DFT results

Al4AuPt3Sr2 (P-4m2)
functional: r²SCAN
mean atomic volume: 20.1 Å^3/atom

RbGeSbSe3 (P21/m)
functional: r²SCAN+rVV10
principal EFG component Vzz at the Rb site: -3.24 ×10²¹ V/m²
EFG asymmetry (Rb): 0.92
magnitude of the Rb quadrupole coupling constant: 10.5 MHz
frequency of the uppermost Rb NQR line: 5.93 MHz
principal EFG component Vzz at the Ge site: -8.16 ×10²¹ V/m²
EFG asymmetry (Ge): 0.18

Mg3AsN (P4/mbm)
functional: r²SCAN
r2SCAN band gap before spin-orbit correction: 2.02 eV

Pt3MnO6 (Cmmm)
functional: r²SCAN+U
electron effective mass for density of states calculations: 4.4 m_e
effective density of states in the conduction band at room temperature: 2.3e+20 cm⁻³
energy of the next same-spin conduction band above the lowest conduction band: 0.04 eV
mh*: 0.83 m_e
density of states effective mass of holes: 5.1 m_e
effective density of states in the valence band at room temperature: 2.9e+20 cm⁻³

W2VTlO8 (P-3m1)
functional: r²SCAN+U
principal EFG component Vzz at the Tl site: -8.85 ×10²¹ V/m²
EFG asymmetry (Tl): 0.00
principal EFG component Vzz at the V site: 7.93 ×10²¹ V/m²
EFG asymmetry (V): 0.07
magnitude of the V quadrupole coupling constant: 9.98 MHz
frequency of the uppermost V NQR line: 2.14 MHz

La2InBi (Cmcm)
functional: r²SCAN+rVV10
average QTAIM atomic volume of La: 26.6 Å^3
average QTAIM atomic volume of In: 38.8 Å^3
average QTAIM atomic volume of Bi: 48.1 Å^3

SmPdSb2 (P4/nmm)
functional: r²SCAN
elastic constant C11: 116 GPa
elastic constant C12: 50.5 GPa
elastic constant C13: 54.6 GPa
elastic constant C33: 107 GPa
elastic constant C44: 33.4 GPa
elastic constant C66: 32.2 GPa

IrFeK2O6 (Fm-3m)
functional: r²SCAN+U
absorptive part of the interband relative permittivity at 3 eV: 4.2
absorptive part of the interband relative permittivity at 5 eV: 1.9